DFT results

| crystal | system | method | remark | log10 of an upper bound on the high-pressure rate constant in s⁻¹ at 200 °C | log10 of an upper bound on the high-pressure rate constant in s⁻¹ at 300 °C | log10 of an upper bound on the high-pressure rate constant in s⁻¹ at 400 °C |
|---|---|---|---|---|---|---|
| gas-phase reaction GeCl2(OH2) → GeCl2 + H2O | - | a collision-limit estimate on ωB97M-V//PBE0-D3(BJ) | not checked against measurements | 10.8 | 11.8 | 12.5 |
| the gas-phase reaction NiBr2 → NiBr + Br | - | a collision-limit estimate on ωB97M(2)//PBE0-D3(BJ) | not checked against measurements | -15.6 | -10.0 | -6.1 |
| the gas-phase reaction Mg(OiPr)2 → Mg(OiPr) + OiPr | - | a collision-limit estimate on CCSD(T)//PBE0-D3(BJ) | not checked against measurements | -26.2 | -18.3 | -12.8 |
| gas-phase reaction ZnH(OH) → Zn(OH) + H | - | a collision-limit estimate on ωB97M(2)//PBE0-D3(BJ) | not checked against measurements | -21.1 | -14.5 | -9.9 |
| the gas-phase reaction AsMe2(NMe2) → AsMe2 + NMe2 | - | a collision-limit estimate on ωB97M-V//PBE0-D3(BJ) | not checked against measurements | -6.6 | -2.1 | 1.1 |
| gas-phase reaction AlMeCl2(OH2) → AlMeCl2 + H2O | - | a collision-limit estimate on ωB97M-V//PBE0-D3(BJ) | not checked against measurements | 6.3 | 8.1 | 9.4 |
| the gas-phase reaction Ge(allyl)Cl3 → GeCl3 + allyl | - | a collision-limit estimate on CCSD(T)//PBE0-D3(BJ) | not checked against measurements; the program warned about an electronic state | -11.5 | -6.2 | -2.4 |
| gas-phase reaction LaCl2(NHMe) → LaCl2 + NHMe | - | a collision-limit estimate on r2SCAN-D4//PBE0-D3(BJ) | not checked against measurements | -22.2 | -15.1 | -10.1 |
| gas-phase reaction Rh(C5Me5)(chd) → Rh(C5Me5) + chd | chd: 1,3-cyclohexadiene | a collision-limit estimate on PBE0-D3(BJ) | not checked against measurements | -17.4 | -10.7 | -6.1 |
| gas-phase reaction Cu(Me-amd) → Cu + Me-amd | Me-amd: N,N'-dimethylacetamidinato | a collision-limit estimate on PBE0-D3(BJ) | not checked against measurements | -9.7 | -5.2 | -2.0 |
| gas-phase reaction Zr(NH2)3(NMe2) → Zr(NH2)3 + NMe2 | - | a collision-limit estimate on ωB97M(2)//PBE0-D3(BJ) | not checked against measurements | -21.6 | -14.6 | -9.6 |
| gas-phase reaction TeMeCl → TeMe + Cl | - | a collision-limit estimate on ωB97M-V//PBE0-D3(BJ) | not checked against measurements; spin-orbit coupling is treated only roughly | -12.5 | -7.6 | -4.1 |
| gas-phase reaction Ge(tfac)2 → Ge(tfac) + tfac | tfac: trifluoroacetylacetonato | a collision-limit estimate on ωB97M-V//PBE0-D3(BJ) | not checked against measurements | -16.3 | -9.8 | -5.1 |
| the gas-phase reaction [Cu(OtBu)]2 → 2 Cu(OtBu) | - | a collision-limit estimate on CCSD(T)//PBE0-D3(BJ) | not checked against measurements | -8.9 | -3.9 | -0.5 |
| gas-phase reaction B(NMe2)2(OH) → B(NMe2)2 + OH | - | a collision-limit estimate on ωB97M-V//PBE0-D3(BJ) | not checked against measurements | -47.1 | -35.7 | -27.6 |
| gas-phase reaction HfMe4 → HfMe3 + Me | - | a collision-limit estimate on PBE0-D3(BJ) | not checked against measurements | -18.1 | -11.7 | -7.2 |